Q: What does r2SCAN+rVV10 give for a sheet of NbWTe4?
A: The density of states within about 0.4 eV of the Fermi level is 0.520 states/eV per atom.

Q: What does optB88-vdW give for substitutional Hf on the Zr site (HfZr) in ZrTiMo₂Si₄ (Pmm2) (1 in 4)?
A: The density of states within about 0.4 eV of the Fermi level is 0.711 states/eV per atom.

Task: estimate the BEEF-vdW result for ScBiRu2O6 (R3) (remark: doubtful: the average over energy may be far from the value at the Fermi level itself, and can even change the other way).
Answer: density of states within about 0.4 eV of the Fermi level 0.690 states/eV per atom

Q: What does optPBE-vdW give for Hf₄ZrCN₄ (I4mm) (remark: doubtful)?
A: The density of states within about 0.4 eV of the Fermi level is 0.265 states/eV per atom.

Q: What does DFT (LDA) give for the (010) Tl₂Cu₂HfS₄ surface (C2/m) (7.4 Å film)?
A: The electron affinity is 3.8 eV.

Task: estimate the r2SCAN+SOC result for a neutral Bi vacancy in Pd6ZnBi (P4/mmm) (32-atom cell).
Answer: density of states within about 0.4 eV of the Fermi level 0.794 states/eV per atom

Task: estimate the hybrid DFT (HSE06) result for a (001) film of ScNbGe (about 7 Å thick (on the ordered crystal's own axes), with La for the outermost Sc).
Answer: calculated band gap 0.0 eV

Q: What does rMS-RPBEl give for TaVPd₂ (P4mm) (remark: doubtful: it includes the strain energy of another functional's geometry)?
A: The energy of mixing from TaPd and VPd in the P4/nmm structure is 1.484 meV/atom.

Q: What does hybrid DFT (HSE06) give for BaTe (Pm-3m)?
A: The calculated widest gap near the Fermi level is 1.491 eV and the calculated gap between filled and empty levels is 1.491 eV.

Q: What does MACE-MPA-0 (machine-learned potential) give for substitutional Be on the Ni site (BeNi) in L12 Ni₃Ge (Pm-3m) (1 in 24)?
A: The substitution energy is 0.0 eV.

Q: What does SG4 give for VWAsP (Pmn2₁)?
A: The calculated band gap is 0.0 eV.

Task: estimate the PET-OMAD-S (machine-learned potential) result for LaIrIn₄ (Pmma).
Answer: shear modulus (Hill average) 28.48 GPa, Young's modulus (Hill average) 76.57 GPa, Poisson's ratio (Hill average) 0.344, longitudinal speed of sound in a polycrystal 3.545 km/s, transverse speed of sound in a polycrystal 1.728 km/s and elastic Debye temperature 203.4 K